PBEsol + defect scattering theory predicts that a vacancy on the Al sublattice (V$_{\mathrm{Al}}$) in Ir-Al compound IrAl [Pm$\bar{3}$m] (remark: not checked against measurements; may not be converged with the cell's size; spin-orbit coupling would change it) has a residual resistivity increase per at.% of defects, dilute limit of 6.44 μΩ cm per at.%.

scalar-relativistic r2SCAN gives an isolated Ti⁰–Nb⁰ atom pair (unrestricted formalism, lowest electronic state obtained) a net number of unpaired spins at a separation of 0.25 Å of 3, a net number of unpaired spins at a separation of 0.3 Å of 3, a net number of unpaired spins at a separation of 0.35 Å of 5, a net number of unpaired spins at a separation of 0.4 Å of 5, a net number of unpaired spins at a separation of 0.45 Å of 1 and a net number of unpaired spins at a separation of 0.5 Å of 1.

PBE0-D3(BJ)//ωB97X-D3(BJ) predicts that dissociative electron attachment to gas-phase C$_2$F$_3$I yielding CF$_2$CI⁻ + F (parent molecule: trifluoroiodoethylene) (remark: not checked against measurements) has an E$_{th}$ (thermochemical, 0 K) of 2.39 eV.

ωB97M-V without VV10//ωB97X-D3(BJ) predicts that gaseous HfF(NH2) (name: amidofluorohafnium) (remark: the spin-orbit correction may lower a closed shell slightly too much) has a magnitude of the dipole moment of 2.40 D.

DD-RSH-CAM gives a Li-for-Ti substitution (Li$_{\mathrm{Ti}}$) in anatase (O$_2$Ti) (remark: this charge state isn't settled) a nearest-neighbour Li–O distance, charge state -3 of 2.04 Å and a Li displacement from the ideal lattice site, charge state -3 of 0.01 Å.

HSE06 on r2SCAN+rVV10 geometries predicts that a free-standing (001) film of 6 cation layers cut from monoclinic (P21/c) ZrO2 (with 4 H2O taken up on each face per 27 Å² cell) (remark: not checked against measurements; some molecules are loosely bound and turn easily; sensitive to the arrangement of H; the k-mesh can miss a band edge) has an IP (average of both sides) of 7.63 eV, an EA (average of both surfaces) of 2.30 eV and a calculated E$_{gap}$ (counting any surface states) of 5.33 eV.

r2SCAN+rVV10 predicts that hexagonal wurtzite ZnO ((0001) layer biaxially strained by +3%) (remark: not checked against measurements) has an a of 3.322 Å and a c lattice parameter of 5.020 Å.

r²SCAN gives an O atom (bonded to 3 Hf at 2.06 to 2.15 Å; 3.6 Å from the defect's centre; 4.5 Å into the amorphous HfO2 from the electrode's outer plane) at Ti on Hf's site (2.1 Å into the amorphous HfO2 from the electrode's outer plane) in a stack of pair of (001) TiN electrodes separated by amorphous HfO$_2$ and amorphous SiO$_2$ (stack enriched in O by 1.7 atoms/nm²) (remark: one small model of the interface; includes a wider rearrangement of the stack) a topological (Bader) charge of O in the ground state of -1.34 e and an increase in electron population on the core-hole atom from states within about 1 eV of the Fermi energy of 0.00.